Computed values

DFT-PBEsol gives ScHfN2 (#166) a θD^el of 654.6 K.
DFT (r2SCAN) gives AgCuNiSn (#11) a mean atomic volume of 15.1 Å^3/atom.